Computed values

crystal; symmetry; case; theory; remark; result
perovskite SrTiO3 with 1 Hf for Ti in 4 formula units; -; (001) film at -2% biaxial strain, space group P4; PBEsol; "not checked against measurements; for one orientation of the dopants"; "min. optical phonon freq. at Γ (20 atoms/cell, no NAC) 67 cm-1; highest optical phonon frequency at q = 0 (20-atom cell, no non-analytical correction) 841 cm-1"
gas-phase dissociative ionization e⁻ + InF3(PMe3) → InF3⁺ + PMe3 + 2 e⁻; -; -; r²SCAN-D4//ωB97X-D3(BJ); not checked against measurements; thermochemical threshold at 0 K 14.25 eV
a 3-atom Pd cluster on bare monoclinic HfO2(-111); -; lowest form found, unreacted with the surface; r²SCAN+rVV10; "this method missed its lab check; this method wrongly makes the bulk metal magnetic"; energy per atom relative to the bulk metal 1.66 eV
saddle point on the gas-phase reaction path from SiCl3(CH2CH2CH3) + Si(NH2)4 to Si(NH2)3(NHSiCl2(CH2CH2CH3)) + HCl; -; "singlet path, step 1 of 2; second reactant: a molecular model of an amino group; surface modeled: silicon nitride"; ωB97X-D3(BJ); -; "imaginary frequency magnitude 116 cm-1; Hirshfeld charge of the first reactant fragment -0.31 e"
amorphous 5:1:6 indium-gallium-zinc oxide; -; "In atom (neighbours O at 2.13, 2.14, 2.14, 2.15 and 2.38 Å; nearest metal In at 3.06 Å; 2.05 Å from the defect) at an O vacancy (charge +1; the missing O was bonded to 2 In and 2 Zn; nearest metals In at 1.7 Å, In at 2.1 Å, Zn at 2.4 Å, Zn at 2.7 Å and Zn at 2.9 Å)"; LAK on r²SCAN geometries; "a learned potential made the glass; it may ionize in a larger cell; this form is never the stable one in HSE06"; "l = 0 component of the spin population in the atom's PAW augmentation sphere 0.023 electrons; np↑ − np↓ within the atomic PAW sphere 0.022 electrons; nd↑ − nd↓ in the atom's PAW sphere 0.010 electrons"
reactant complex of the gas-phase reaction Al(CH3CH(CH3)O)(CH3)2 + Si(OH)(OSiH3)3 → Al(OSi(OSiH3)3)(CH3)2 + CH3CH(CH3)OH; -; "singlet; second reactant: a molecular model of a lone silanol; surface modeled: silica"; r²SCAN-D4//ωB97X-D3(BJ); not checked against measurements; H − H(separated reactants) at 298 K -96.7 kJ/mol
otherwise clean Si(001)-2×1, with one As atom in the nearest like top site that isn't bonded to the site; -; reaction H* + H* → H2(g) (recombinative desorption) at the two atoms of one dimer (Si-H and Si-H), 2.36 nm² cell; r²SCAN+rVV10; not checked against measurements; "reaction energy with products at infinite separation 2.14 eV; ΔE(ads. products), pre-desorption reaction energy 2.08 eV; desorption energy of the volatile product 0.05 eV"
the aqueous equilibrium [GeF4(OH)(H2O)]⁻ ⇌ [GeF4(OH)2]²⁻ + H⁺; -; -; PBE0-D3(BJ)/SMD//B3LYP-D4 with no outer waters and a literature proton hydration energy; "the same calculation in ωB97M-V/SMD missed its lab check; the method's mean absolute error on like measurements is 4.1 log units"; pKa (25 °C) 8.5
RuGa; Pm-3m; 1/2[1-11](110) slip; r2SCAN; "not checked against measurements; a lower, probably false magnetic state was set aside; this method probably overstates the magnetism"; "unstable stacking-fault energy, also relaxed sideways 672 mJ/m²; fractional slip displacement at the energy maximum, with lateral as well as normal relaxation 0.4"
Mo in place of one Si atom in the top plane of the Co/Si-terminated CoSi2(110) surface; -; Mo relaxes off the site; RPBE on rescaled rev-vdW-DF2 geometries; the same calculation in rev-vdW-DF2 missed its lab check on pure metals; "formation energy of substitutional Mo on the Si site (referenced to the elemental solids) 1.11 eV; seg. energy (ref. like site at depth 3.8 Å, negative favors this site) 0.41 eV"
the reaction HCO* → CH* + O* on Al/Sc-terminated Al3Sc(111); -; -; rev-vdW-DF2; -; "transition-state C–O bond length for the bond being broken 1.72 Å; ν_imag of the transition state (magnitude, slab frozen) 244 cm-1; net adsorbate charge at the transition state from Bader analysis -2.47 e; change in forward activation energy on including zero-point energy -0.06 eV"
gaseous GeCl2(NH2Me); -; -; PBE0-D3(BJ); -; "Ge-Cl bond distance, center to ligand 2.250 Å; Ge-N bond distance, center to ligand 2.154 Å; IAO partial charge of the central Ge atom 0.53 e; central-atom Ge charge from Bader charge analysis 1.12 e"
PtF5 + HF abstraction channel of the gas-phase H + PtF6 reaction; -; -; ωB97M-V on a saddle from the learned potential OrbMol-v2; "not checked against measurements; DFT didn't confirm this saddle; strong spin-orbit coupling is left out"; electronic energy of the doublet transition state relative to the separated reactants 4.2 kJ/mol
diamond(111), with one H on each top C atom; -; recoil ejection of CH from the surface, kick along the outward normal to the group CH as a whole, which has 3 C-C bonds to the surface and whose C lies 1.10 Å below the highest atom, 0.88 nm² cell at 0 K; r2SCAN; this method missed its lab check on differences between elements' cohesive energies; unrelaxed removal energy of neutral CH (all atoms fixed) 11.80 eV
TiN(100) (clean surface); -; "surface Ti atom (bonded to 5 N, and to O of the adsorbate; level with the adsorbate-free surface's top heavy atom; one of 2 alike) beside intact adsorbed CO2, coverage 0.86 per nm²"; RPBE ΔSCF on r²SCAN+rVV10 geometries; its lab check passed, but had no case like this; Ti 2p3/2 core-level shift with respect to the substrate line 0.26 eV
MoCl4(a) + H(a) → MoCl3(a) + HCl(a) on tetragonal MoSi2(112) (Si-terminated); -; -; harmonic transition-state theory on RPBE//rev-vdW-DF2; the barrier may be too low, as DFT didn't follow the whole path; "log10 k_fwd (s⁻¹ per site, unit coverages) at 200 °C -0.9; log10 k_fwd (s⁻¹ per site, unit coverages) at 300 °C 1.6; log10 k_fwd (s⁻¹ per site, unit coverages) at 400 °C 3.4; log10 kb (s⁻¹ per site, unit coverages) at 300 °C -4.4"
amorphous HfAl2O5; -; reaction Al-O + HF → Al-F + H-O of one molecule with one Al-O bond, at one 1.74 Å bond picked as typical, with the attacked Al bonded to 4 O, and the leaving O to 3 Al at angles of 111° and 133° to the bond; PBE0-D3(BJ) on r²SCAN+rVV10 geometries; "a learned potential made the glass; the molecule splits at another bond first; the attacked bond doesn't fully break"; theoretical Γ-point band gap of the product supercell 6.36 eV
amorphous Al2O3 film surface with an areal OH density of 7.2/nm²; -; "reaction O-H* + MoOCl4 → O-MoOCl3* + HCl at a full inhibitor layer of aniline (bound by aniline + OH* → C6H6N* + H2O; 4.5 per nm²), 1.11 nm² cell"; HSE06-D3(BJ)//r²SCAN+rVV10; "not checked against measurements; from a constrained structure, not a true saddle; one patch of a glass that a learned potential made; the slab has a lower form"; "saddle-point energy relative to the isolated reactants 2.21 eV; ΔETS, inhibited minus uninhibited surface, each at its best site 3.59 eV"
a-SiOₓ with x = 1.75 and one extra Li atom; -; charge +1, mean over cells; r²SCAN+rVV10 on r²SCAN geometries; "not checked against measurements; the glass is a bond-switching model"; Em for migration 10 Å away from the lowest-energy site 0.71 eV
ferroelectric Pca2_1 Hf0.5Zr0.5O2(111) film sandwiched between Ru(0001) electrodes under short-circuit conditions; -; 6 cation planes thick, ordered alloy, hcp Ru strained to fit the film, abrupt single-domain model, polarization counted from cubic fluorite, polarized from bottom to top, with one added O atom just under cation plane 2 from the bottom (by its place in the cubic fluorite), one per 45 Å², neutral cell; PBEsol on r²SCAN+rVV10 geometries; "not checked against measurements; the defect is spread over several sites"; formation energy of the added O (relative to O2 at 0 K, uncorrected) -1.81 eV
the reaction Ti(N(CH3)2)4* → Ti(N(CH3)2)3* + N(CH3)2* on Si-terminated C49-TiSi2(021) (axes a < c < b); -; -; rev-vdW-DF2; this method puts whole depositions too far uphill; ΔrE for separately adsorbed species -1.18 eV
amorphous Si3N4 bearing 4.3 fluorine atoms and 4.3 NH groups per square nanometer; -; aniline adsorbed, 1.16 nm² cell; rev-vdW-DF2//r²SCAN+rVV10; "not checked against measurements; one patch of a glass that a learned potential made; the slab has a lower form"; energy of molecular adsorption, with negative values meaning bound -0.84 eV
Ta(N(CH3)2)5 adsorbed on N-terminated ε-TaN(10-11); -; -; r²SCAN+rVV10//rev-vdW-DF2; "the same calculation in rev-vdW-DF2 missed its lab check on binding energies; some starts fell apart, so it may be short-lived"; "G_ads (harmonic), 10 Pa, 200 °C -1.27 eV; G_ads (harmonic), 10 Pa, 300 °C -0.88 eV; G_ads (harmonic), 10 Pa, 400 °C -0.49 eV"
electron-attachment-induced fragmentation of vapor-phase Te(CF3)Cl into Te(CF3)⁻ and neutral Cl; -; -; B2GP-PLYP-D3(BJ)//ωB97X-D3(BJ); not checked against measurements; thermochemical threshold at 0 K -0.09 eV